Simulation summary

1. a-InGaZnO (In:Ga:Zn = 1:4:1), Zn atom (bonded to 4 O; 3.64 Å from the defect) at an O vacancy (charge 0; the missing O was bonded to 2 Ga and 1 Zn; nearest metals Ga at 1.5 Å, Ga at 1.6 Å, Zn at 2.2 Å, Zn at 3.6 Å and Zn at 3.6 Å): LAK on r²SCAN geometries (remark: such values missed their lab check; a learned potential made the glass) C_Q (e²qQ/h) of ⁶⁷Zn 42.2 MHz
2. amorphous In-Zn oxide (In:Zn = 1:3), Zn atom (with a share of the trapped electrons; neighbours O at 1.95, 2.02 and 2.12 Å; nearest metal Zn at 2.48 Å; 1.62 Å from the defect) at an O vacancy (charge 0; the missing O was bonded to 4 Zn; nearest metals Zn at 1.6 Å, Zn at 1.8 Å, Zn at 1.9 Å, Zn at 2.1 Å and Zn at 3.5 Å): r²SCAN (remark: such values missed their lab check; a learned potential made the glass) C_Q (e²qQ/h) of ⁶⁷Zn 21.4 MHz, quadrupolar asymmetry parameter ηQ 0.51